Q: What does DFT-r2SCAN give for yttrium oxytungstate (#15)?
A: The density is 6.65 g/cm³, the energy above competing phases is 13 meV/atom and the cohesive energy is 7.00 eV/atom.
In experiments on Y2WO6 (P21/m), the density is 6630 kg/m³, or 6.63 g/cm³.

Q: What does DFT-HSE06 give for Sr3SnSe4 (I-43m)?
A: The calculated least direct gap is 2.86 eV and the calculated band gap with spin-orbit coupling is 2.64 eV.

Task: estimate the DFT-r2SCAN result for RbKHfO2(O2) (C2/c).
Answer: depth of the self-trapped hole's level 2.56 eV, hole self-trapping energy 1.15 eV and depth of the level of a hole self-trapped on O 2.56 eV

Q: What does DFT-r2SCAN give for NiSeSi$_3$Y$_2$ (#63)?
A: The volume is 18.6 Å³/atom.

Task: estimate the DFT-HSE06 result for GdS$_3$Si (#14).
Answer: calculated least direct gap 3.21 eV

Task: estimate the r2SCAN+rVV10 result for GeLa$_2$Sb (#131).
Answer: net moment 0.00 μB/atom

Task: estimate the r2SCAN+rVV10, with faces that a learned potential relaxed and DFT didn't result for BaO$_{15}$Tl$_3$V$_5$ (#2).
Answer: formation energy of a 5 nm particle, from slabs that a learned potential relaxed and DFT didn't -2.321 eV per atom

Task: estimate the r2SCAN+U result for a (12$\bar{2}$) slab of Fe$_2$Ni$_{11}$O$_{14}$ (#2).
Answer: surface energy 1.10 J/m2

Q: What does DFT-r2SCAN give for ordered NaIn$_{0.4}$Ga$_{0.6}$O$_2$ (#12)?
A: The volume is 11.1 Å³/atom.

Q: What does DFT-r2SCAN give for Fe2P-type Pt2Ge (P-62m)?
A: The energy of formation is -0.36 eV/atom.

Q: What does r2SCANh give for N$_{24}$P$_7$ReZn$_{16}$ (#6)?
A: The net moment is 0.04 μB/atom.

Q: What does HSE06 with spin-orbit coupling where it matters, at 300 K give for Al3AsS3 (Pmn21)?
A: The density-of-states mass of the holes in HSE06 is 1.12 mₑ.

Task: estimate the HSE06+D3 result for Ag$_2$BaTe$_2$ (#62).
Answer: calculated band gap 1.54 eV

Q: What does HSE06 (on a learned potential's structures, which DFT didn't relax again where its forces were small, with any size correction from that potential's own relaxations, and in HSE06's lattice) give for lanthanum zirconate (#227)?
A: The migration barrier for interstitial Cu along the easiest path, by HSE06 is 1.26 eV.

Q: What does r2SCANh give for Ge$_{51}$Pb (#1)?
A: The volume is 23.0 Å³/atom.

Q: What does r2SCAN+rVV10 give for Ge$_2$Mg$_4$Te$_3$ (#194)?
A: The shear modulus is 23 GPa and the Young's modulus is 61 GPa.